Computed values

Within r2SCAN+SOC, Sn₂K₂CsBr₇ in Imm2 is found to have a hole-band spin splitting of 15 meV and a spin splitting of the conduction band of 43 meV.

Within HSE, V₂PuCaO₈ in I-4m2 is found to have a computed smallest direct gap of 3.28 eV.